First-principles data

With PW91, we obtain for Pd1 Pt1 Ru2 Si4 (space group Pm) (remark: doubtful: it includes the strain energy of another functional's geometry) a formation energy from the elements of -0.62 eV atom⁻¹.

Calculations on rock-salt YN (space group Fm-3m) with PBEsol (remark: without LO-TO splitting) yield a highest phonon wavenumber at q = 0 (without LO–TO splitting) of 186 cm⁻¹.